DFT results

Calculations on a free-standing (211) film of 5 cation layers cut from antipolar orthorhombic (Pbca) Hf0.5Zr0.5O2 (indexed on a 10.0 × 5.2 × 5.1 Å cell, Hf and Zr in alternate planes, at -1.5% biaxial strain, bare) with r²SCAN on r²SCAN+rVV10 geometries (remark: not checked against measurements) yield a surface energy per unit area (mean of both faces, relative to the equally strained crystal) of 1.2 J/m², an energy difference ΔE relative to the undeformed monoclinic (P21/c) bulk crystal of 402.1 meV per cation, a total energy of the uncleaved crystal at matching strain relative to that of undeformed monoclinic bulk (space group P21/c) of 67.6 meV per cation and an absolute value of the vacuum-level discontinuity across the film of 0.06 eV.

Calculations on the (331) surface plane of TiN (Fm-3m) (Ti-terminated (111) terraces with unreconstructed steps, PBEsol-preferred edge termination at μ halfway between the pure-element limits, least-coordinated atom Ti with 3 neighbours, N-rich by 0.67 atoms per period relative to bulk plus terraces) with LDA on rescaled PBEsol geometries (remark: not checked against measurements) yield a surface energy per unit area (chemical potentials midway between the pure elements' limits) of 3.5 J/m².

Calculations on the (11 9 -1) surface of Rh (Fm-3m) (unreconstructed, vicinal to (110)) with LDA on rescaled PBEsol geometries (remark: not checked against measurements) yield a surface energy per unit area of 3.2 J/m².

With r²SCAN+rVV10, we obtain for a free-standing (112) film of 8 cation layers cut from tetragonal (P42/nmc) HfO2 (indexed on a 3.6 × 3.6 × 5.2 Å cell, with 1 × (O replaced by NH) on each face per 36 Å² cell) (remark: not checked against measurements; it may have no barrier to the lower form; only metastable) a surface energy per unit area (mean of both faces, relative to the crystal and free NH3 and H2O at 0 K) of 2.4 J/m², an excess energy over the bulk monoclinic (P21/c) polymorph and free NH3 and H2O molecules at 0 K of 812.4 meV per cation and an excess energy over the most stable geometry identified for the same slab of 39 meV per cation.

With r²SCAN+rVV10 on rescaled PBEsol geometries, we obtain for the (243) surface plane of Co (Fm-3m) (unreconstructed (111) vicinal) (remark: not checked against measurements) a surface energy per unit area of 3.0 J/m². Experiment gives Co (Fm-3m) a mean surface energy of 1.95 J/m² (solid at melting point).